Fe₂Pt (space group Fm3̄m, No. 225) was studied in SCAN, where its heat of formation equals 0.08 eV/atom.